| formula | space group | case | method | remark | work function (mean of the top and bottom faces) [eV] |
|---|---|---|---|---|---|
| WC (tungsten monocarbide) | P-6m2 | freestanding 1.26-nm-thick (10-10)-oriented thin film, 10 atomic layers, unlike faces with the top one C-terminated | PBEsol on rescaled r²SCAN geometries | this method missed its lab check on elements' work functions | 5.40 |